Computed values

[transition-state theory on rev-vdW-DF2//r2SCAN+rVV10] amorphous SiO2 with a surface OH density of 4.1 nm⁻², etch step (*O)3SiF + CHF3(g) → (*O)2SiF2 + *OCHF2 (CHF3 breaking the Si-O back bond), Si site, starting coordination 1 F (1.58 Å) + 3 O (1.60, 1.61, 1.63 Å), rupture of the 1.63 Å bond, lateral cell area 1.45 nm² (remark: r2SCAN+rVV10 missed its lab check on barriers; one patch of a glass that a learned potential made; one site of one small amorphous model; the reference surface relaxed to a lower form; the saddle may be that of another motion; the surface is metastable, as it has a lower form): log₁₀ of the barrier-crossing rate (s⁻¹ per free site) from the gas phase at 25 °C and 1 Torr = -31.0, log₁₀ of the barrier-crossing rate (s⁻¹ per free site) from the gas phase at 250 °C and 1 Torr = -17.0, log₁₀ of the barrier-crossing rate (s⁻¹ per free site) from the gas phase at 600 °C and 1 Torr = -9.4, log10 of the rate constant in s⁻¹ for passage from the adsorbed state through the TS at 25 °C = -24.6, log10 of the rate constant in s⁻¹ for passage from the adsorbed state through the TS at 250 °C = -8.9, log10 of the rate constant in s⁻¹ for passage from the adsorbed state through the TS at 600 °C = -0.5
[GGA-PBEsol] ScHCl (R-3m), r2SCAN-relaxed structure (remark: without dispersion, so weakly bound layers or chains may lie too far apart): ρλ along the a axis at constant λ = 42.0 ×10⁻¹⁶ Ω m², ρλ along the c axis at constant λ = 7560 ×10⁻¹⁶ Ω m², resistivity × mean free path (constant MFP, based on direction-averaged conductivity) = 62.8 ×10⁻¹⁶ Ω m²
[ωB97M-V//PBE0-D3(BJ)] the gas-phase reaction Cu(Me-amd) → CuH + CH3NC(CH3)NCH2, Me-amd: N,N'-dimethylacetamidinate (remark: this method missed its lab check on main-group barriers; the saddle lies below the separated products): activation enthalpy at 298 K (one step) = 67.9 kJ/mol
[r2SCAN+rVV10] EtOH adsorbed on Mo(110), with half a layer of O in threefold hollows (2×1), undissociated, 0.89 molecules/nm²: shortest interfacial O-Mo bond, adsorbate O to substrate Mo = 2.37 Å, maximum change in C–O bond length upon adsorption = 0.043 Å, maximum change in O–H bond length upon adsorption = 0.014 Å
[GGA-PBEsol] SrTiO3 with the perovskite structure, (001) film clamped to the lattice of SrIrO3, space group Ima2, pseudocubic axes a ≤ b (remark: not checked against measurements; omits the quantum motion that keeps real SrTiO3 non-polar): average Ti polar off-centering along a = 0.086 Å, mean Ti polar displacement ⟨u_b⟩ = 0.086 Å, average Ti polar off-centering along c = 0.000 Å
[scalar-relativistic Hartree-Fock] Zr + Sn system (two neutral atoms in free space), pair energy minus the sum of the isolated-atom energies, lowest state found (remark: not checked against measurements): interatomic potential at 0.7 Å = 1000.8 eV, interatomic potential at 0.8 Å = 596.7 eV, interatomic potential at 0.9 Å = 369.3 eV, interatomic potential at 1 Å = 239.0 eV, interatomic potential at 1.1 Å = 160.0 eV, interatomic potential at 1.2 Å = 109.3 eV
[LAK on r2SCAN geometries] low-density a-InGaZnO4 model with ρ = 4.75 g·cm⁻³, In atom (bonded to 5 O at 2.07 to 2.22 Å), defect-free quenched configuration #4 (remark: such values missed their lab check, which had only other elements; a learned potential made the glass): nuclear quadrupole interaction constant C_Q(¹¹⁵In) = 208 MHz
[LAK on r2SCAN geometries] a-InGaZnO (In:Ga:Zn = 3:2:1), O atom (bonded to 3 In and 1 Ga; 3.38 Å from the defect) at an O vacancy holding one H (charge +1; as H on metal; the missing O was bonded to 2 In and 2 Ga; nearest metals In at 2.0 Å, Ga at 2.3 Å, In at 2.3 Å, Ga at 2.4 Å and In at 2.9 Å) (remark: such values missed their lab check; a learned potential made the glass; the sign means little, as η is near 1): oxygen-17 quadrupolar coupling C_Q = -2.72 MHz